Computed values

r²SCAN gives Mn3N3Ti (P2/m) a maximum on-site magnetic moment of 3.61 Bohr magnetons, a net magnetization of 0.01 T, a magnitude of the spin polarisation P at the Fermi energy of 6 % and an energetic preference for ferromagnetism over the lowest-lying alternative ordering of -190 meV per magnetic atom.
r²SCAN+U predicts that Cu9F60Ta10 (P-1) (remark: the magnetic order is undecided) has a maximum on-site magnetic moment of 0.21 Bohr magnetons, a net magnetization of 0.01 T, a magnitude of the spin polarisation P at the Fermi energy of 99 % and an energetic preference for ferromagnetism over the lowest-lying alternative ordering of 1 meV per magnetic atom.
r²SCAN predicts that CaMn2Si2 (I4/mmm) has a maximum on-site magnetic moment of 3.47 Bohr magnetons, a net magnetization of 0.00 T, a magnitude of the spin polarisation P at the Fermi energy of 0.00 % and an energetic preference for ferromagnetism over the lowest-lying alternative ordering of -191 meV per magnetic atom.
r²SCAN+U predicts that F13Fe3Mn2 (Cmmm) has a maximum on-site magnetic moment of 4.08 Bohr magnetons, a net magnetization of 0.00 T and an energetic preference for ferromagnetism over the lowest-lying alternative ordering of -98 meV per magnetic atom.
r²SCAN+rVV10 gives Te4TiZn2 (Pnnm) (remark: the magnetic order is undecided) a maximum on-site magnetic moment of 0.10 Bohr magnetons, a net magnetization of 0.00 T, a magnitude of the spin polarisation P at the Fermi energy of 43 % and an energetic preference for ferromagnetism over the lowest-lying alternative ordering of 1 meV per magnetic atom.
r²SCAN predicts that FeCoAu2 (P4mm) has a maximum on-site magnetic moment of 3.16 Bohr magnetons and a magnitude of the spin polarisation P at the Fermi energy of 15 %.
r²SCAN+rVV10 predicts that cobalt(II) bromide (Pnma) has a maximum on-site magnetic moment of 2.55 Bohr magnetons, a net magnetization of 0.00 T and an energetic preference for ferromagnetism over the lowest-lying alternative ordering of -31 meV per magnetic atom. As measured, CoBr2 (hexagonal, P-3m1) has an ordered moment of 2.8 μB (for Co, neutron diffraction).
r²SCAN+U gives CoIr2O4 (Fd-3m) a maximum on-site magnetic moment of 2.50 Bohr magnetons, a net magnetization of 0.00 T and an energetic preference for ferromagnetism over the lowest-lying alternative ordering of -6 meV per magnetic atom.